Simulation summary

With r²SCAN on r²SCAN+rVV10 geometries, we obtain for zinc-blende ZnS(110), with one H2S for each top Zn, a third of them split into SH and H (remark: the surface is metastable, as it has a lower form) an out-of-plane electronic dielectric constant at the center of a thin slab of 5.5.
Calculations on a Zn atom (bonded to 4 O at 1.87 to 2.13 Å) in amorphous InGaZnO4 quenched at 3 K/ps (undefected host, quenched structure no. 2) with LAK on r²SCAN geometries (remark: such values missed their lab check; a learned potential made the glass) yield a C_Q (e²qQ/h) of ⁶⁷Zn of 28.1 MHz.
Calculations on tantalum replacing silicon in 4H-SiC (4H phase, silicon k position, q = +1, 1×10²⁶ defects/m³, orientation-averaged, no scattering by free electrons or holes) with r²SCAN + T-matrix and Boltzmann transport (remark: this method missed its lab check on dopants that give free carriers; the defect's scattering is probably a little low) yield a phonon thermal conductivity k_ph at 300 K for a Casimir length of 20 nm of 25.2 W/m·K, a phonon thermal conductivity k_ph at 300 K for a Casimir length of 100 nm of 51.6 W/m·K and a phonon thermal conductivity k_ph at 300 K for a Casimir length of 1000 nm of 77.1 W/m·K.
Calculations on an O atom (bonded to 1 In and 3 Zn at 1.97 to 2.16 Å) in amorphous 1:1:4 indium-gallium-zinc oxide (undefected host, quenched structure no. 3) with LAK on r²SCAN geometries (remark: such values missed their lab check; a learned potential made the glass) yield a NQCC C_Q for ¹⁷O of 2.04 MHz.
Calculations on a surface Ru atom (bonded to 9 Ru, and to Ta of the adsorbate; 0.1 Å above the adsorbate-free surface's top heavy atom) beside reacted Ta(NMe2)5 (split into C8H24N4Ta (on Ru) and C2H6N (on Ru)) on adsorbate-free Ru(0001) (adsorption density 0.99 nm⁻²) with r²SCAN ΔSCF on r²SCAN+rVV10 geometries (remark: its lab check passed, but had no case like this; other products may be lower) yield an E_B(Ru 3d5/2) (E_F = 0, calibrated to one experimental line) of 279.69 eV, a Ru 3d5/2 CLS relative to the substrate component of -0.31 eV, a Ru 3d5/2 BE shift from the substrate line (initial-state part only) of -0.35 eV and a core-hole screening contribution to the Ru 3d5/2 BE shift relative to the substrate signal of 0.04 eV.
Calculations on a Ga atom (with a share of the trapped electrons; neighbours O at 1.88, 1.90 and 1.92 Å; nearest metal In at 2.59 Å; 2.57 Å from the defect) at an O vacancy holding one H (charge -1; as H on metal; the missing O was bonded to 2 Ga and 1 Zn; nearest metals Zn at 1.7 Å, Ga at 1.8 Å, Ga at 2.6 Å, Zn at 2.9 Å and In at 3.2 Å) in amorphous 2:1:2 indium-gallium-zinc oxide with r²SCAN ΔSCF (remark: not checked against measurements; a learned potential made the glass; it may ionize in a larger cell; metals trap two of the electrons, and in HSE06 such forms are almost never as stable as charge +1; includes a lasting rearrangement of the glass; without the cell's charged background, about 0.2 eV higher per unit of positive charge) yield a Ga 2p chemical shift in binding energy, referenced to the average of all Ga sites in the defect-free film of -0.42 eV.
Calculations on the gas-phase silylation Ti(N(CH3)2)3Cp + SiH4 → Ti(N(CH3)2)3(SiH3) + CpH with ωB97X-D3(BJ) yield an entropy of activation at 298 K and 1 bar (singlet pathway, from separated reactants) of -149.5 J/(mol K) and a vibrational zero-point component of Δ‡H on the singlet PES referenced to the separated reactants of -1.5 kJ/mol.
Calculations on the reactant complex of the gas-phase ligand exchange WO2Cl2 + SiH3N(CH3)2 → WO2(N(CH3)2)Cl + SiH3Cl (calculated as a singlet) with ωB97X-D3(BJ) yield an entropy difference ΔS vs. free reactants (298 K, 1 bar) of -198.0 J/(mol K) and a Σq_Hirshfeld (atoms of reactant 1) of -0.25 e.